First-principles data

zeta′-Au5Sn | DFT-r2SCAN | total magnetic moment per atom: 0.0 μB/atom
Y3Ni [Pnma] | DFT-r2SCAN | maximum magnetic moment on an individual atom: 0.08 μB | μ0M: 0.08 T | ferromagnetic stabilization energy relative to the lowest competing magnetic order: 7 meV per magnetic atom
KNaS3 [Cmc21], P on S's site | the study of a defect (r2SCAN+rVV10, against HSE06's band edges) | ΔHf of the defect at EF = E_VBM + Eg/2 in its most favorable growth limit: 2.23 eV
ErTaO4 [C2/c] | DD-r2SCANH (remark: 4f levels left out) | smallest vertical gap relative to the band gap Eg, both from DD-r2SCANH: 0.15 eV
cristobalite SiO2 [P4_12_12] | DFT-r2SCAN | calculated Eg: 6.3 eV; vs measured: SiO2 (phase not stated): band gap 9.0 eV (indirect)
trigonal FeGa2S4 | r2SCAN+rVV10 | total magnetic moment per atom: 0.0 μB/atom
Lu3Fe7Co2(0001) [R-3m] | DFT-r2SCAN | surface formation energy: 2.0 J/m²
double perovskite Ca2ScTaO6(010) | DFT-PBEsol | surface formation energy: 1.3 J/m²
CaSnSe2 [R-3m] | DFT-r2SCAN | crystal density: 4.84 g/cm³ | energy relative to competing phases: 72 meV per atom | atomisation energy per atom: 3.92 eV per atom
SrPdIn4 [Cmcm] | DFT-r2SCAN | bulk modulus B: 56 GPa
tungstenite (WS2) [P6_3/mmc], P_S | a hydrogen-like model (on r2SCAN+rVV10's band mass) (remark: a hydrogen-like estimate) | acceptor CTL w.r.t. VBM: 0.09 eV | distance of the deepest charge transition level from the closer band edge: 0.09 eV
MgCdSn2P4 [I-4] | DD-RSH-CAM with spin-orbit coupling | offset of the lowest direct gap above the band gap calculated with DD-RSH-CAM: 0.00 eV
Mg8Be7GeTe16 [I-4] | HSEsol | calculated Eg: 1.4 eV
Er2Cu3In5 [Cmc2_1] | DFT-r2SCAN | G-modulus: 41 GPa | E: 105 GPa
HgAs2 [I4_122] | r2SCAN+D4 | crystal density: 7.61 g/cm³ | energy relative to competing phases: 32 meV per atom | DOS at EF: 0.11 per eV per atom
CaCuF4 [I4/mcm] | r2SCAN+U+rVV10 | crystal density: 4.05 g/cm³ | energy relative to competing phases: -13 meV per atom